* Ti2CuAl4 (space group R3m): hybrid DFT (HSE06) calculated Eg 0.00 eV
* Sn2SrTe3 (space group P-3m1), (11-20) surface, 9.0 Å film: DFT (PBEsol) calculated Eg 1.11 eV